Simulation summary

With r2SCAN, we obtain for orthorhombic Sr2CeO4 in Pbam a net magnetization of 0.0 μB per atom.
Calculations on cubic ordered TiTa0.5Nb0.5 in Fm-3m with r2SCAN yield a net magnetization of 0.0 μB per atom.